Simulation summary

| compound | space group | case | functional | remark | result |
|---|---|---|---|---|---|
| single interstitial Mg atom in a-Zn₂SiO₄ | - | defect charge +2, EF at mid-gap, mean over cells (lowest-energy site in each) | DFT (r2SCAN) | not checked against measurements; a learned potential made the glass | solution energy (against bulk Mg) -4.15 eV; solution energy (against a free Mg atom) -5.86 eV |
| Ta₄N₅ | I4/m, no. 87 | In_N, most favorable crystallographically distinct site, rich conditions limited only by the pure elements or spontaneous vacancies, no other intermetallics or compounds included | PBEsol on r2SCAN geometries | not checked against measurements | solution energy (Ta-rich, In from bulk In) 3.82 eV; solution energy (N-rich, In from bulk In) 6.09 eV |
| one Bi interstitial in porous carbon-doped oxide (SiCOH) with a methyl-to-Si ratio of 2/3 | - | charge 0 e, most stable site in each amorphous cell, cell-averaged | DD-PBE0 on r2SCAN geometries | not checked against measurements; the glass is a bond-switching model | solution energy (against a free Bi atom) 0.03 eV |
| SiO₂ glass of ordinary density modelled by the bond-switching method | - | one Xe atom, lowest-energy site in one cell, centered 3.22 Å from the nearest atom of the pristine glass, shortest contact Xe–O 3.28 Å | PBE0-D3(BJ) on r2SCAN+rVV10 geometries | not checked against measurements; the glass is a bond-switching model | solution energy (from the free gas, negative if bound) -0.38 eV |
| Ni2Al3 | P-3m1 | Bi on Ni's site | RPBE on r2SCAN geometries | not checked against measurements | solution energy (against bulk Bi and bulk Ni) 4.46 eV |
| Ru₂Al₃ | I4/mmm, no. 139 | Ti_Ru, rich limits from the elemental reference phases or the onset of spontaneous vacancy formation, neglecting secondary compound phases | optB86b-vdW on r2SCAN geometries | not checked against measurements | solution energy (Ru-rich, Ti from bulk Ti) 0.92 eV; solution energy (Al-rich, Ti from bulk Ti) -0.75 eV |
| single interstitial Ca atom in a-In₂O₃ | - | defect charge +2, EF at mid-gap, mean over cells (lowest-energy site in each) | DFT (r2SCAN) | not checked against measurements; a learned potential made the glass | solution energy (against bulk Ca) -5.66 eV; solution energy (against a free Ca atom) -7.77 eV |
| an extra Al atom in amorphous GeSe | - | charge +1, Fermi level at mid-gap, mean over cells' lowest sites | DFT (r2SCAN) | not checked against measurements; a learned potential made the glass | solution energy (against bulk Al) -1.07 eV; solution energy (against a free Al atom) -4.66 eV |
| HfB2 | P6/mmm | Li on Hf's site, rich limits set by the pure elements or spontaneous vacancies, ignoring other compounds | PBEsol on r2SCAN geometries | not checked against measurements; may not be converged with the cell's size | solution energy (Hf-rich, Li from bulk Li) 2.89 eV; solution energy (B-rich, Li from bulk Li) -0.34 eV |
| TiSi | Pnma, no. 62 | Ge_Ti | DFT (r2SCAN) | not checked against measurements | solution energy (against bulk Ge and bulk Ti) 4.55 eV |
| WC | P6̄m2, no. 187 | Zn_W, rich limits from the elemental reference phases or the onset of spontaneous vacancy formation, neglecting secondary compound phases | PBEsol on r2SCAN geometries | not checked against measurements | solution energy (W-rich, Zn from bulk Zn) 4.87 eV; solution energy (C-rich, Zn from bulk Zn) 4.38 eV |
| ZrSi₂ | Cmcm, no. 63 | Be_Zr | PBEsol on r2SCAN geometries | not checked against measurements | solution energy (against bulk Be and bulk Zr) 4.33 eV |